Calculations on a thin (010)-oriented layer of Hg2ZnTe3 (~13 Å slab cut parallel to {110} of the cubic parent structure, with S occupying the outermost Te sites) with HSE06@PBE yield an electron affinity χ of 4.5 eV.
With GFN1-xTB (tight binding), we obtain for In-site Ga in Mo3InSe3 (space group P6_3/m) (substituted fraction x = 1/4) a theoretical ε(lowest unoccupied) − ε(highest occupied) of 0.000 eV.